First-principles data

bare (100) face of TiN, Si atom (in CH3Cl2Si; bonded to C and 2 Cl, and to Ti of the surface) of reacted SiMeCl3 (split into CH3Cl2Si (on Ti) and Cl (on Ti)), coverage 0.86 per nm² by r2SCAN+rVV10 (remark: other products may be lower) → d_Si-C 1.87 angstrom, min. Si-Cl bond distance 2.21 angstrom, max. Si-Cl bond distance 2.23 angstrom, Si(adsorbate)-Ti(surface) bond distance 2.63 angstrom, height z (z = 0 at the top heavy atom of the adsorbate-free surface) 2.5 angstrom